{"formula": "NpOSe(100)", "sg": "P4/nmm, No. 129", "case": "5.7 Å slab", "xc": "SOGGA", "remark": "doubtful: it includes the strain energy of another functional's geometry", "surface energy γ [J/m²]": 1.3}
{"formula": "Ti5Ir6Zn", "sg": "Immm", "case": "(001) surface, 6.2 Å film", "xc": "HSE06", "remark": "doubtful: it includes the strain energy of another functional's geometry", "surface energy γ [J/m²]": 2.8}
{"formula": "TiV6Mn2(100)", "sg": "C2/m, No. 12", "case": "17.6 Å slab", "xc": "r2SCAN+rVV10", "surface energy γ [J/m²]": 3.6}
{"formula": "YNi2Zn4", "sg": "P42/mnm", "case": "(001) surface, 4.0 Å film", "xc": "LDA", "remark": "doubtful: it includes the strain energy of another functional's geometry", "surface energy γ [J/m²]": 2.0}
{"formula": "MgHf4In5", "sg": "P4/mmm", "case": "(101) surface, 12.2 Å film", "xc": "HSE06", "remark": "doubtful: it includes the strain energy of another functional's geometry", "surface energy γ [J/m²]": 1.5}
{"formula": "Ba2Y2Ge2O", "sg": "I4/mmm", "case": "(100) surface, 11.6 Å film", "xc": "optB88-vdW", "remark": "doubtful: it includes the strain energy of another functional's geometry", "surface energy γ [J/m²]": 1.2}
{"formula": "Ti5MnPt6(001)", "sg": "Immm, No. 71", "case": "17.6 Å slab", "xc": "r2SCAN+rVV10", "remark": "doubtful: it includes the strain energy of another functional's geometry", "surface energy γ [J/m²]": 2.6}
{"formula": "ordered In0.2Ga0.8As(100)", "sg": "I-4m2, No. 119", "case": "4.1 Å slab", "xc": "r2SCAN+rVV10", "surface energy γ [J/m²]": 0.7}